Simulation summary

We ran DFT (LDA) on orthorhombic BaSrZr2O6 [Pmm2] (remark: doubtful) and found that its hole mass (harmonic mean over directions) is 1.582 m_e.

When monoclinic Zn2SSe [Cm] is calculated with HSE06@PBE, the theoretical band gap is 2.77 eV.